Computed values

| Formula | Space group | Case | Method | Remark | Result |
|---|---|---|---|---|---|
| Cd<sub>4</sub>Zn<sub>2</sub>S<sub>5</sub>Se | No. 156 | antimony-on-cadmium substitution (site 1 of 4), sublattice concentration 1/12 | HSE06 | doubtful: it includes the strain energy of another functional's geometry | substitutional energy 3.13 eV |
| Zr<sub>2</sub>AuZn | No. 139 | neutral zirconium self-interstitial, 32 atoms/cell | r2SCAN+SOC | - | electronic density of states near the Fermi level (within about 0.4 eV) 0.809 states/eV per atom |
| Cs<sub>3</sub>RbRhO<sub>4</sub> | No. 8 | - | HSE06 | - | lowest photon energy hν with α ≥ 10 μm⁻¹ 2.721 eV; reflectivity at 589 nm 12.85 %; optical constant n at 589 nm 2.117; k at 589 nm 0.000; optical constant n at 193 nm 2.031; k at 193 nm 0.476 |
| TaMoIr<sub>4</sub>Co<sub>2</sub> | No. 6 | - | r2SCAN+rVV10 | doubtful: it includes the strain energy of another functional's geometry | alloy formation enthalpy from the Ama2 parent compounds TaIr<sub>2</sub>Co and MoIr<sub>2</sub>Co -4.481 meV/atom |
| Ca<sub>2</sub>Ir<sub>4</sub>ZnGa<sub>3</sub> | No. 115 | neutral gallium vacancy (4-fold site), pure-element reservoirs, 30-atom supercell | PBEsol | - | E<sub>form</sub> 2.76 eV |
| SrLaSi<sub>4</sub> | No. 119 | - | r2SCAN | - | cell length a 4.446 Å; cell length c 13.59 Å |
| MoCo<sub>2</sub> | No. 194 | - | MACE-MPA-0 (machine-learned potential) | - | G<sub>Hill</sub> 94.86 GPa; polycrystalline Young's modulus (Hill) 247.4 GPa; elastic stiffness constant C<sub>11</sub> 338.7 GPa; elastic stiffness constant C<sub>12</sub> 138.9 GPa; elastic stiffness constant C<sub>13</sub> 143.9 GPa; elastic stiffness constant C<sub>33</sub> 366.8 GPa |
| Pd<sub>8</sub>In | No. 139 | - | HSE06 | - | ΔH<sub>f</sub> -0.32 eV/atom |
| Ru3CoAl4 | P4/mmm | Ni substituting for Co, 1 in 4 | PET-OMat-S (machine-learned potential) | - | substitutional energy -0.32 eV |
| CoPdNi<sub>3</sub>(010) | No. 8 | 6.4-Å-thick slab | PBEsol | - | surface formation energy 2.42 J/m² |
| In<sub>7</sub>AlP<sub>2</sub>Sb<sub>6</sub> | No. 6 | titanium-on-indium substitution (site 3 of 7), sublattice concentration 1/14 | HSE06 | - | calculated widest gap in the density of states around E<sub>F</sub> 0.286 eV; calculated E<sub>gap</sub> (HOMO-LUMO) 0.286 eV; total magnetic moment per cell 1 μB; largest local magnetic moment (spin contribution) 0.913 μB |
| HgMnO<sub>3</sub> | No. 148 | neutral manganese-on-mercury antisite, 30 atoms/cell | r2SCAN | - | total magnetic moment per cell 5 μB; largest local magnetic moment (spin contribution) 4.221 μB |
| SrPd<sub>4</sub>Si<sub>2</sub>(001) | No. 136 | 5.6-Å-thick slab | HSE12s | doubtful: it includes the strain energy of another functional's geometry | surface formation energy 1.21 J/m² |
| ZrTi<sub>3</sub>CrC<sub>5</sub> | No. 160 | - | HSE06 | - | electronic density of states near the Fermi level (within about 0.4 eV) 0.164 states/eV per atom |
| KEuPdO<sub>3</sub> | No. 12 | strontium-on-europium substitution, sublattice concentration 1/6 | r2SCAN | doubtful: the cell isn't fully relaxed | total magnetic moment per cell 30.33 μB; largest local magnetic moment (spin contribution) 6.120 μB |
| Hf<sub>2</sub>AlB<sub>6</sub> | - | (10-10) film, ~9 Å slab cut parallel to the {11-20} planes of the hexagonal parent structure | HSE06 | - | calculated energy band gap 0.00 eV |
| CaAuInGa(010) | No. 36 | 10.5-Å-thick slab | PBEsol | - | surface formation energy 0.76 J/m² |
| Pd<sub>2</sub>In<sub>3</sub>Pb | No. 42 | - | r2SCAN | - | transverse wave speed c<sub>T</sub> in a polycrystalline solid 1.634 km/s; Debye temperature (elastic) 197.9 K |
| LaZr<sub>2</sub>Ga<sub>2</sub> | No. 139 | - | MGGAC | - | electronic density of states near the Fermi level (within about 0.2 eV) 1.185 states/eV per atom |
| VSn<sub>2</sub>Se<sub>6</sub> | No. 148 | sheet, 2L | LDA | not the ground state; doubtful | electronic density of states near the Fermi level (within about 0.2 eV) 0.298 states/eV per atom |
| TiCu<sub>2</sub>Al | No. 225 | vanadium-on-titanium substitution, 12.5% V doping | r2SCAN | - | electronic density of states near the Fermi level (within about 0.4 eV) 0.434 states/eV per atom; spin polarisation in the vicinity of the Fermi level 14.50 %; total magnetic moment per cell 1.995 μB; largest local magnetic moment (spin contribution) 2.108 μB |
| Nb<sub>4</sub>Mo<sub>3</sub>Cr | No. 123 | vanadium-on-niobium substitution (8-fold site), sublattice concentration 1/16 | PBEsol | - | electronic density of states near the Fermi level (within about 0.4 eV) 0.784 states/eV per atom |
| CsAg<sub>3</sub>Se<sub>2</sub>(100) | No. 12 | 22.8-Å-thick slab | r2SCAN+rVV10 | - | E<sub>vac</sub> − E<sub>VBM</sub> 3.94 eV |
| WMo<sub>3</sub>Se<sub>2</sub>Te<sub>6</sub> | No. 8 | - | CAM-B3LYP+SOC | doubtful: the k-mesh, or the interpolation on it, may be too coarse | calculated widest gap in the density of states around E<sub>F</sub> 2.147 eV; calculated E<sub>gap</sub> (HOMO-LUMO) 2.147 eV |
| Nb<sub>2</sub>Co<sub>3</sub>Cu | No. 166 | neutral copper-on-niobium antisite, 24 atoms/cell | PBEsol | - | electronic density of states near the Fermi level (within about 0.4 eV) 1.319 states/eV per atom; spin polarisation in the vicinity of the Fermi level -2.45 %; total magnetic moment per cell 1.066 μB; largest local magnetic moment (spin contribution) 0.415 μB |
| TiPtSe<sub>4</sub> | No. 12 | sheet, 2L | rVV10 | - | calculated energy band gap 0.41 eV |
| NaLuPo<sub>2</sub> | No. 166 | - | PBEsol | - | reciprocal of the direction-averaged inverse hole effective mass 0.171 mₑ; G<sub>Hill</sub> 18.21 GPa; polycrystalline Young's modulus (Hill) 45.32 GPa; elastic stiffness constant C<sub>11</sub> 62.26 GPa; elastic stiffness constant C<sub>12</sub> 16.88 GPa |
| 2H delafossite cuprous aluminate | - | silver-on-copper substitution, sublattice concentration 1/8 | r2SCAN | - | substitutional energy 0.62 eV |
| Ir<sub>2</sub>CoGe<sub>4</sub>(001) | No. 12 | 11.1-Å-thick slab | HSE06 | - | workfunction 4.55 eV |
| YZnIn<sub>2</sub> | No. 123 | neutral yttrium-on-indium antisite, 32 atoms/cell | r2SCAN | - | mean outward relaxation of the nearest neighbours around the defect 0.047 Å; maximum change in position of a host atom 0.332 Å |
| LaGd<sub>3</sub>Cd<sub>12</sub> | No. 187 | - | HISS | doubtful: it includes the strain energy of another functional's geometry | alloy formation enthalpy from the P63/mmc parent compounds GdCd<sub>3</sub> and LaCd<sub>3</sub> 5.348 meV/atom |
| IrRh2Ni2Al5 | P4/mmm | (110) surface, 6.2 Å film | PBEsol | - | electronic density of states near the Fermi level (within about 0.2 eV) 0.475 states/eV per atom |